When a surface Zn atom (bonded to 3 O, and to F of the adsorbate; 1.6 Å below the adsorbate-free surface's top heavy atom; one of 2 alike) beside reacted ClF3 (split into ClF2 (on In and O) and F (on Zn)) on clean amorphous InGaZnO4 surface (adsorbate coverage of 0.86 per nm²) is calculated with HSE06 ΔSCF on r2SCAN+rVV10 geometries (remark: its lab check passed, but had no case like this; one small patch, and a learned potential made the glass; other products may be lower), the core-level Zn 2p3/2 binding-energy shift (relative to the substrate's own line) is 0.25 eV.
We ran PBEsol ΔSCF on r2SCAN+rVV10 geometries on a surface Zn atom (bonded to 4 O; 1.6 Å below the surface's top heavy atom; one of 8 alike) of hydroxylated wurtzite ZnO(10-10), with 3.0 terminal OH, 3.0 bridging OH and 3.0 H2O per nm² and found that its core-level Zn 2p3/2 binding-energy shift (relative to the substrate's own line) is 0.33 eV.